DFT results

Q: What does r2SCAN+rVV10 give for a Hf atom (bonded to 4 Cl, and to 2 O of the surface) of intact adsorbed HfCl4 on Ge(100)-(2×1):H,OH with one of each on every dimer and all OH along the same edge of the row (adsorbed at a surface density of 0.78 × 10¹⁴ per cm²) (remark: at best metastable, as a reacted form is lower)?
A: The shortest Hf–Cl bond is 2.34 angstrom, the max. Hf-Cl bond distance is 2.43 angstrom, the minimum Hf–O bond distance to the substrate is 2.26 angstrom, the longest Hf–O bond length to the surface is 2.29 angstrom and the vertical offset Δz from the highest non-H atom of the pre-adsorption surface is 1.4 angstrom.